AuAgNi2Se8 (C2/m) | optPBE-vdW (remark: doubtful: it includes the strain energy of another functional's geometry) | formation energy: -0.12 eV atom⁻¹
Sr2Se3 (P-1) | AM05 | formation energy: -1.54 eV atom⁻¹
LaSb (P63/mmc) | hybrid DFT (HSE06) (remark: doubtful: it includes the strain energy of another functional's geometry) | formation energy: -1.26 eV atom⁻¹ [measured: LaSb (NaCl type, Fm-3m): formation enthalpy = -70.8 kcal/mol]
SbB3P3As (Cm) | LAK (remark: doubtful: it includes the strain energy of another functional's geometry) | formation energy: 0.18 eV atom⁻¹
WCo2Ge2 (I4/mmm) | RPA@PBEsol (remark: doubtful: it includes the strain energy of another functional's geometry) | formation energy: 0.33 eV atom⁻¹
Cd2Zn4Mo (I4/mmm) | hybrid DFT (HSE06) | formation energy: 0.09 eV atom⁻¹
Cu6Co (R-3m) | vdW-DF2 (remark: doubtful: it includes the strain energy of another functional's geometry) | formation energy: 0.15 eV atom⁻¹
Ca4Sb2S (I4/mmm) | r²SCAN+SOC | formation energy: -1.49 eV atom⁻¹
Zn6Mg2Sr (Immm) | DFT (r2SCAN) | formation energy: -0.10 eV atom⁻¹
In3B5N6As2 (Pmm2) | MS-B86bl (remark: doubtful: it includes the strain energy of another functional's geometry) | formation energy: 0.44 eV atom⁻¹
Cu5Hg (P4/mmm) | BEEF-vdW | formation energy: 0.13 eV atom⁻¹
HgSn4Se2Te3 (R3m) | AM05 (remark: doubtful: it includes the strain energy of another functional's geometry) | formation energy: -0.31 eV atom⁻¹
MoZr3Se2Te6 (P2/m) | PET-OMAD-S (machine-learned potential) (remark: doubtful: it includes the strain energy of another functional's geometry) | formation energy: -0.77 eV atom⁻¹
WV3Ta2 (R-3m) | r²SCAN+D3(BJ)-ATM | formation energy: -0.17 eV atom⁻¹
In4N2PAs (Aem2) | DFT-PBEsol | formation energy: -0.02 eV atom⁻¹
ZnPt4Zr2Mg (R3m), R3m ordering, 25% unlike pairs | hybrid DFT (HSE06) (remark: doubtful: it includes the strain energy of another functional's geometry) | formation energy: -0.98 eV atom⁻¹
Sn2FeNb6 (P-62m) | DFT (r2SCAN) | formation energy: -0.07 eV atom⁻¹
Al4Ga2N5As (Cm) | PET-MAD-S 1.6 (machine-learned potential) | formation energy: -1.01 eV atom⁻¹
In5GaP6 (C2/m) | GAM | formation energy: 0.32 eV atom⁻¹
Cd2MgSe3 (Immm) | PET-OMat-S (machine-learned potential) | formation energy: -0.72 eV atom⁻¹
Sn3FeMn2 (Cmmm) | DFT (LDA) | formation energy: -0.03 eV atom⁻¹
Mg2EuGe2 (I4/mmm) | DFT (r2SCAN) | formation energy: -0.56 eV atom⁻¹
C17H10N5O8S4 (P-1) | DFT (LDA) (remark: doubtful: it includes the strain energy of another functional's geometry) | formation energy: -0.27 eV atom⁻¹
YSiGe (P-6m2), P-6m2 order with 100% unlike pairs | MS-PBEl (remark: doubtful: it includes the strain energy of another functional's geometry) | formation energy: -0.45 eV atom⁻¹
Pt9Zr2Mg (P4/mmm) | SOGGA (remark: doubtful: it includes the strain energy of another functional's geometry) | formation energy: -0.91 eV atom⁻¹
Zn2Ca3Sr3 (Pmm2) | PET-OMat-S (machine-learned potential) | formation energy: -0.10 eV atom⁻¹
CHP5O3 (Cc) | SevenNet-0+D3(BJ) (machine-learned potential) (remark: doubtful: it relaxed to a cell whose proportions differ from the given one's by over 8%) | formation energy: -0.65 eV atom⁻¹
ZnInPTe (R3m) | hybrid DFT (HSE06) | formation energy: -0.46 eV atom⁻¹
AuCuK2F6 (I4/mmm) | DFT (r2SCAN) | formation energy: -2.08 eV atom⁻¹
Al3GaPd4La2 (P-4m2) | hybrid DFT (HSE06) | formation energy: -0.99 eV atom⁻¹
MgSe2 (C2/c) | r²SCAN-L (remark: doubtful) | formation energy: -0.82 eV atom⁻¹
YLu2As3 (I4/mmm) | DFT (LDA) (remark: doubtful: it includes the strain energy of another functional's geometry) | formation energy: -1.51 eV atom⁻¹